Calculated properties

We ran transition-state theory with Eckart tunneling on CCSD(T)//ωB97X-D3(BJ) on HfFI3 + HI → HfI4 + HF (gas-phase protonolysis) (remark: the same calculation in ωB97M-V missed its lab check on rates; its basis overbinds saddles with such heavy atoms, so the barrier is probably too low) and found that its log₁₀ of the rate coefficient in cm³ molecule⁻¹ s⁻¹ at 100 °C in the high-pressure limit is -19.8, its log₁₀ of the rate coefficient in cm³ molecule⁻¹ s⁻¹ at 200 °C in the high-pressure limit is -18.6, its log₁₀ of the rate coefficient in cm³ molecule⁻¹ s⁻¹ at 300 °C in the high-pressure limit is -17.7 and its log₁₀ of the rate coefficient in cm³ molecule⁻¹ s⁻¹ at 400 °C in the high-pressure limit is -17.1.